B2O6Zn3 (space group Pnnm)
functional: r2SCAN+rVV10
magnetization M: 0.00 μ_B/atom

GdLu2H3O3 (space group Pnma)
functional: r²SCAN
magnetization M: 0.00 μ_B/atom

AsIn2Sb (space group I-42d)
functional: r2SCAN+rVV10
magnetization M: 0.00 μ_B/atom

Rb2Zn2BeSe4 (space group Ibam)
functional: HSE
magnetization M: 0.00 μ_B/atom

Bi2HgSn (space group Pmmn)
functional: r2SCAN+rVV10
magnetization M: 0.00 μ_B/atom

K4Mg3Rb2Se6Si3Te6 (space group P-421m)
functional: r2SCAN+rVV10
magnetization M: 0.00 μ_B/atom

La3RuPt2In3 (space group Pnma)
functional: r²SCAN
magnetization M: 0.00 μ_B/atom

Al2BaO8Si2 (space group P21/c)
functional: r²SCAN
magnetization M: 0.00 μ_B/atom

LaZn3P3 (space group P63/mmc)
functional: r2SCAN+rVV10
magnetization M: 0.00 μ_B/atom

Nb8Sn3C6 (space group P-6m2)
functional: r2SCAN+rVV10
magnetization M: 0.00 μ_B/atom

As14Be13MgSr7 (space group P3)
functional: r²SCAN
magnetization M: 0.00 μ_B/atom

NZr2 (space group I41/amd)
functional: r2SCAN+rVV10
magnetization M: 0.00 μ_B/atom

Ac2S3 (space group Pnma)
functional: HSE
magnetization M: 0.00 μ_B/atom

Cu9Ga2IrPt4 (space group I4/mmm)
functional: r2SCAN+rVV10
magnetization M: 0.00 μ_B/atom

BTe (space group C2/m)
functional: HSE
magnetization M: 0.00 μ_B/atom

PbTcO3 (space group Fd-3m)
functional: r²SCAN
magnetization M: 0.50 μ_B/atom

LaPd4Ra3 (space group P21/m)
functional: r²SCAN
magnetization M: 0.00 μ_B/atom

C2Ge2Zr3 (space group R-3m)
functional: GGA-PBEsol
magnetization M: 0.00 μ_B/atom

Rb3Se17Sn4Y18 (space group C2/m)
functional: GGA-PBEsol
magnetization M: 0.00 μ_B/atom

C9Cs (space group C2/m)
functional: r²SCAN
magnetization M: 0.00 μ_B/atom

HgSSe3Zn3 (space group Cm)
functional: r2SCAN+rVV10
magnetization M: 0.00 μ_B/atom

Hf3Zr3Ta2O6N2S8 (space group P1)
functional: r²SCAN
magnetization M: 0.00 μ_B/atom

As7MoRe2 (space group Cmce)
functional: r2SCAN+rVV10
magnetization M: 0.00 μ_B/atom

FeTaO4 (space group P2/c)
functional: HSE
magnetization M: 0.00 μ_B/atom

brownmillerite Al2Ca2O5
functional: r²SCAN
magnetization M: 0.00 μ_B/atom

Hf2KSe4 (space group Cmcm)
functional: r2SCAN+rVV10
magnetization M: 0.07 μ_B/atom

As16Ba7Fe8O44Zn (space group Pm)
functional: r2SCAN+U
magnetization M: 0.00 μ_B/atom

KN2V (space group I-42d)
functional: r2SCAN+rVV10
magnetization M: 0.00 μ_B/atom

CsTh2As2P (space group P-3m1)
functional: r2SCAN+rVV10
magnetization M: 0.00 μ_B/atom

Ga2TiZn (space group P4/mmm)
functional: r²SCAN
magnetization M: 0.00 μ_B/atom

C7ScTi2W4 (space group R-3m)
functional: r²SCAN
magnetization M: 0.00 μ_B/atom

TiGa2Al2 (space group I4/mmm)
functional: r²SCAN
magnetization M: 0.00 μ_B/atom